Calculations on an In atom (neighbours O at 2.04, 2.07, 2.15 and 2.16 Å; nearest metal Ga at 3.10 Å; 2.19 Å from the defect) at an O vacancy (charge +1; the missing O was bonded to 2 In and 1 Ga; nearest metals In at 2.0 Å, In at 2.2 Å, Ga at 2.8 Å, Zn at 3.8 Å and Zn at 4.0 Å) in a-InGaZnO₄ at a low density of 5.53 g/cm³ with r2SCAN meta-GGA (remark: a learned potential made the glass; this form is never the stable one in HSE06) yield a s contribution to the local spin moment in the PAW sphere of 0.022 electrons, a np↑ − np↓ within the atomic PAW sphere of 0.026 electrons and a local d spin magnetization in the PAW sphere of 0.012 electrons.